- monoclinic AcHg2O (No. 11), (001) surface plane: DFT (r2SCAN) surface energy γ 0.6 J m-2
- tetragonal AlPrSi (No. 109), (105) surface plane: r²SCAN+rVV10 surface energy γ 1.4 J m-2
- monoclinic Cl4MnZn (No. 14), (100) surface plane: r²SCAN+U+rVV10 surface energy γ 0.3 J m-2
- orthorhombic N2TaY (No. 62), (014) surface plane: DFT (r2SCAN) surface energy γ 2.0 J m-2
- μ-phase Ni6Ta7, (0001) surface plane, treated as non-magnetic: DFT (r2SCAN) surface energy γ 2.6 J m-2
- rhombohedral Co3CuSc2 (No. 166), (02-21) surface plane: DFT (r2SCAN) surface energy γ 2.0 J m-2
- tetragonal Ag2Sn2Sr (No. 139), (112) surface plane: r²SCAN+rVV10 surface energy γ 0.8 J m-2
- cubic MnO4Sc2 (No. 227), (111) surface plane: DFT (r2SCAN) surface energy γ 1.6 J m-2
- monoclinic CuF4Pd (No. 12), (20-1) surface plane: DFT (r2SCAN) (remark: perhaps lowered by a distortion) surface energy γ 0.9 J m-2
- orthorhombic GeSiZr3 (No. 65), (131) surface plane: DFT (r2SCAN) surface energy γ 1.9 J m-2
- hexagonal Cd4LiSr (No. 191), (10-12) surface plane: DFT (r2SCAN) surface energy γ 0.6 J m-2
- tetragonal MoRu8 (No. 139), (100) surface plane: DFT (r2SCAN) surface energy γ 2.9 J m-2
- monoclinic C2F4 (No. 14), (11-2) surface plane: r²SCAN+rVV10 surface energy γ 0.1 J m-2
- C15 CaPd2 (No. 227), (100) surface plane: DFT (r2SCAN) surface energy γ 1.2 J m-2
- hexagonal In3Sc3Zr2 (No. 193), (10-12) surface plane: DFT (r2SCAN) surface energy γ 1.3 J m-2
- trigonal INaNiO6 (No. 149), (11-22) surface plane, treated as non-magnetic: DFT (r2SCAN) surface energy γ 0.8 J m-2
- tetragonal Pt7Si2Y (No. 139), (116) surface plane: r²SCAN+rVV10 surface energy γ 2.0 J m-2
- TaW7 (P4/mmm), (112) surface: r²SCAN+rVV10 surface energy γ 3.9 J m-2
- tetragonal Cu4MnS4 (No. 121), (112) surface plane: DFT (r2SCAN) surface energy γ 0.5 J m-2
- monoclinic S2Sb (No. 4), (010) surface plane: r²SCAN+rVV10 surface energy γ 0.2 J m-2
- hexagonal WSi2 (P6222), (11-21) surface: DFT (r2SCAN) surface energy γ 2.0 J m-2
- orthorhombic AsCoS (No. 29), (100) surface plane, treated as non-magnetic: r²SCAN+rVV10 surface energy γ 1.5 J m-2
- orthorhombic Co3Ge2Mn (No. 51), (100) surface plane: DFT (r2SCAN) surface energy γ 1.1 J m-2
- monoclinic AsSc3Te2 (No. 12), (131) surface plane: DFT-PBEsol surface energy γ 0.5 J m-2
- monoclinic Cs5O6Re (No. 12), (001) surface plane: r²SCAN+rVV10 surface energy γ 0.5 J m-2
- Sc3Se2S2 (C2/m), (31-1) surface: r²SCAN+rVV10 surface energy γ 0.7 J m-2
- monoclinic Al2O11Te4 (No. 14), (101) surface plane, different surface termination: DFT (r2SCAN) surface energy γ 0.6 J m-2
- monoclinic HfOZr (No. 14), (10-2) surface plane: DFT (r2SCAN) surface energy γ 1.9 J m-2
- rhombohedral Ba3Cr2S6 (No. 167), (32-54) surface plane: DFT (r2SCAN) surface energy γ 0.7 J m-2
- tetragonal AlFe8 (No. 139), (001) surface plane: DFT (r2SCAN) surface energy γ 2.3 J m-2
- TcIr4 (I4/m), (120) surface: DFT (r2SCAN) surface energy γ 3.1 J m-2
- monoclinic BiCaO6SrY (No. 4), (001) surface plane: DFT (r2SCAN) surface energy γ 1.1 J m-2